Task: estimate the DFT-r2SCAN result for the (010) surface plane of BiSb3Se3Te3 (#8) (8.3 Å thick) (remark: doubtful: it includes the strain energy of another functional's geometry).
Answer: surface energy 0.21 J/m²

Task: estimate the DFT-PBE result for the (100) surface plane of KIn4 (#139) (7.4 Å thick).
Answer: surface energy 0.40 J/m²

Task: estimate the SevenNet-l3i5 (machine-learned potential) result for the (010) surface plane of FeSb2 (#58) (9.6 Å thick).
Answer: surface energy 0.73 J/m²

Task: estimate the DFT-r2SCAN result for the (0001) surface plane of hexagonal close-packed Ru (10.7 Å thick) (remark: doubtful: it includes the strain energy of another functional's geometry).
Answer: surface energy 2.81 J/m²

Q: What does DFT-PBE give for the (11-20) surface of RhCo (R-3m) (4.0 Å film)?
A: The surface energy is 2.22 J/m².

Task: estimate the DFT-r2SCAN result for the (110) surface plane of chalcopyrite MgSiP2 (#122) (12.2 Å thick).
Answer: surface energy 0.90 J/m²

Task: estimate the DFT-PBEsol result for the (100) surface plane of ordered Mg0.5Zn0.5 (#59) (6.2 Å thick).
Answer: surface energy 1.00 J/m²

Task: estimate the DFT-PBE result for the (001) surface plane of rocksalt NiO (10.2 Å thick) (remark: doubtful: it includes the strain energy of another functional's geometry).
Answer: surface energy 0.11 J/m²

Task: estimate the DFT-PBEsol result for the (100) surface plane of TaVN2 (#44) (5.7 Å thick).
Answer: surface energy 3.39 J/m²

Q: What does DFT-PBEsol give for the (100) surface plane of PbCdSe2 (#31) (8.1 Å thick)?
A: The surface energy is 0.29 J/m².

Q: What does vdW-DF-cx give for the (11-20) surface plane of TiHfCN (#160) (4.7 Å thick) (remark: doubtful: it includes the strain energy of another functional's geometry)?
A: The surface energy is 3.81 J/m².

Q: What does revPBE give for the (10-10) surface plane of MoGe (#191) (6.2 Å thick) (remark: doubtful: it includes the strain energy of another functional's geometry)?
A: The surface energy is 1.63 J/m².

Q: What does DFT-PBE give for the (001) surface plane of rocksalt SrS (8.9 Å thick) (remark: doubtful: it includes the strain energy of another functional's geometry)?
A: The surface energy is 0.35 J/m².

Task: estimate the PET-OMat-S (machine-learned potential) result for the (10-10) surface plane of NiAs-type CrSb (#194) (10.3 Å thick).
Answer: surface energy 0.89 J/m²

Q: What does Vashishta (force field) give for the (110) surface plane of cubic InP (#216) (16.6 Å thick)?
A: The surface energy is 0.60 J/m².
Experiment gives the (110) surface of InP (F-43m) a surface energy of 0.86 J/m² ((110) face, fracture surface energy).

Task: estimate the TPSS result for the (11-20) surface plane of GaAlO3 (#160) (10.8 Å thick) (remark: doubtful: it includes the strain energy of another functional's geometry).
Answer: surface energy 1.41 J/m²